r2SCAN+rVV10 run on N2H8S2O5 (space group Pnma) finished: hole effective mass along the a axis = 7.7 m_e, m_h* along c = 8.4 m_e, hole effective mass along b = 41 m_e